Computed values

With r2SCAN+rVV10, we obtain for ordered Sn2.5Ge0.5Sb2 (I4/mmm) a worst-axis resistivity scaling figure of merit ρ0 × λ of 11.0 ×10⁻¹⁶ Ω m².

Calculations on Y2PdCu3 (Pmm2) with r2SCAN yield a worst-axis resistivity scaling figure of merit ρ0 × λ of 16.8 ×10⁻¹⁶ Ω m².

With r2SCAN, we obtain for PdRh2Y4 (I-42d) a worst-axis resistivity scaling figure of merit ρ0 × λ of 41.9 ×10⁻¹⁶ Ω m².

Calculations on Sr2RhPdSn4 (Amm2) with r2SCAN yield a worst-axis resistivity scaling figure of merit ρ0 × λ of 23.5 ×10⁻¹⁶ Ω m².

Calculations on CaIrZnGa (Amm2) with r2SCAN yield a worst-axis resistivity scaling figure of merit ρ0 × λ of 70.2 ×10⁻¹⁶ Ω m².

With r2SCAN, we obtain for Zn2BaF7 (Cmmm) a worst-axis resistivity scaling figure of merit ρ0 × λ of 295 ×10⁻¹⁶ Ω m² and a current spin polarisation P of -100 %.

Calculations on Au2Cu2Ti (C2/m) with r2SCAN yield a worst-axis resistivity scaling figure of merit ρ0 × λ of 26.0 ×10⁻¹⁶ Ω m².

Calculations on Mg4Ag (I4/mmm) with r2SCAN yield a worst-axis resistivity scaling figure of merit ρ0 × λ of 11.7 ×10⁻¹⁶ Ω m².